Crystal & Space group & System & Functional & Remark & Result & lab value \\
\hline
CdMg$_5$O$_6$ & C2/m & at 600 K & r²SCAN & - & phonon thermal conductivity (κ$_{ph}$) 4.6 W/m·K; isotopically pure κ$_{ph}$ 4.7 W/m·K; lattice thermal conductivity of a polycrystal with 100 nm grains 3.6 W/m·K; lattice component of thermal diffusivity 1.2 mm²/s; constant-volume heat capacity 3.87 MJ/(m³ K); heat-capacity-weighted mean anharmonic linewidth relative to frequency (%) 4.0 & - \\
ZnGeN2 & I-42d & at 600 K & r²SCAN & - & phonon thermal conductivity (κ$_{ph}$) 28 W/m·K; isotopically pure κ$_{ph}$ 29 W/m·K; lattice thermal conductivity of a polycrystal with 100 nm grains 13 W/m·K; lattice component of thermal diffusivity 8.4 mm²/s; constant-volume heat capacity 3.30 MJ/(m³ K); heat-capacity-weighted mean anharmonic linewidth relative to frequency (%) 1.5 & - \\
InLa$_2$O$_7$Sb & Imma & at 600 K & r²SCAN & - & phonon thermal conductivity (κ$_{ph}$) 2.5 W/m·K; isotopically pure κ$_{ph}$ 2.5 W/m·K; lattice thermal conductivity of a polycrystal with 100 nm grains 2.0 W/m·K; lattice component of thermal diffusivity 0.90 mm²/s; constant-volume heat capacity 2.75 MJ/(m³ K); heat-capacity-weighted mean anharmonic linewidth relative to frequency (%) 5.3 & - \\
cobaltous carbonate & Pnma & at 300 K & r2SCAN+U & - & phonon thermal conductivity (κ$_{ph}$) 6.6 W/m·K; isotopically pure κ$_{ph}$ 6.6 W/m·K; lattice thermal conductivity of a polycrystal with 100 nm grains 5.0 W/m·K; lattice component of thermal diffusivity 2.5 mm²/s; constant-volume heat capacity 2.66 MJ/(m³ K); heat-capacity-weighted mean anharmonic linewidth relative to frequency (%) 1.8 & - \\
Nb3Si & I-4 & at 300 K & r²SCAN & metallic, and in good metals electrons carry most of the heat; the lattice part leaves out scattering by electrons, so may be too high & phonon thermal conductivity (κ$_{ph}$) 6.7 W/m·K; isotopically pure κ$_{ph}$ 6.8 W/m·K; lattice thermal conductivity of a polycrystal with 100 nm grains 3.9 W/m·K; lattice component of thermal diffusivity 3.1 mm²/s; constant-volume heat capacity 2.20 MJ/(m³ K); heat-capacity-weighted mean anharmonic linewidth relative to frequency (%) 0.70 & - \\
SrZrTeO6 & P312 & at 300 K & r²SCAN & - & lattice thermal conductivity κ$_L$ in the a direction 6.0 W/m·K; b-direction phonon thermal conductivity k$_{ph}$ 6.0 W/m·K; phonon thermal conductivity parallel to c 3.4 W/m·K & - \\
Ba4TeSeI2 & P2/m & at 300 K & r2SCAN+rVV10 & metallic, and in good metals electrons carry most of the heat; the lattice part leaves out scattering by electrons, so may be too high & lattice thermal conductivity κ$_L$ in the a direction 5.9 W/m·K; b-direction phonon thermal conductivity k$_{ph}$ 6.2 W/m·K; phonon thermal conductivity parallel to c 5.3 W/m·K & - \\
germanium(II) sulfide & P3m1 & at 600 K & r2SCAN+rVV10 & - & phonon thermal conductivity (κ$_{ph}$) 4.5 W/m·K; isotopically pure κ$_{ph}$ 4.6 W/m·K; lattice thermal conductivity of a polycrystal with 100 nm grains 3.5 W/m·K; lattice component of thermal diffusivity 2.7 mm²/s; constant-volume heat capacity 1.71 MJ/(m³ K); heat-capacity-weighted mean anharmonic linewidth relative to frequency (%) 3.7 & - \\
Ba2PtTiO6 & Fm-3m & at 300 K & r²SCAN & - & phonon thermal conductivity (κ$_{ph}$) 7.5 W/m·K; isotopically pure κ$_{ph}$ 7.5 W/m·K; lattice thermal conductivity of a polycrystal with 100 nm grains 4.9 W/m·K; lattice component of thermal diffusivity 2.9 mm²/s; constant-volume heat capacity 2.61 MJ/(m³ K); heat-capacity-weighted mean anharmonic linewidth relative to frequency (%) 2.1 & - \\
lead zirconium oxide & R$\bar{3}$ & at 300 K & r2SCAN+rVV10 & - & lattice thermal conductivity κ$_L$ in the a direction 6.8 W/m·K; b-direction phonon thermal conductivity k$_{ph}$ 6.8 W/m·K; phonon thermal conductivity parallel to c 1.6 W/m·K & PbZrO3 (Pbam): thermal conductivity 0.0136 W/(cm K), or 1.36 W/(m K) (ceramic, 345.2 K, 74.5% dense, measured in vacuum) \\
Ag$_2$MnS$_4$Sn & I$\bar{4}$ & at 300 K & r²SCAN & - & lattice thermal conductivity κ$_L$ in the a direction 0.81 W/m·K; b-direction phonon thermal conductivity k$_{ph}$ 0.81 W/m·K; phonon thermal conductivity parallel to c 0.72 W/m·K & - \\
CaCrO$_7$P$_2$ & P$\bar{1}$ & at 600 K & r2SCAN+U & - & lattice thermal conductivity κ$_L$ in the a direction 2.1 W/m·K; b-direction phonon thermal conductivity k$_{ph}$ 2.7 W/m·K; phonon thermal conductivity parallel to c 1.7 W/m·K & - \\